Calculated properties

When a (001)-oriented rocksalt silver monochloride surface (10.9 Å thick layer) is calculated with HSE03, the EA is 3.9 eV. In experiments on AgCl (Fm-3m), the electron affinity is 3 eV. We ran DFT (LDA) on trigonal B6PN5 (#157) and found that its hole conductivity effective mass (directional harmonic mean) is 0.673 m0. We ran DFT-PBEsol on the (010) surface of WMoSi4 (Cmmm) (11.7 Å film) and found that its work function Φ is 4.6 eV. When fluorine on the nitrogen site (FN) in rhombohedral TiZrN2 (#166) (1 in every 14 substituted) is calculated with DFT-PBE, the DOS within ~0.4 eV of EF is 0.419 states/eV per atom.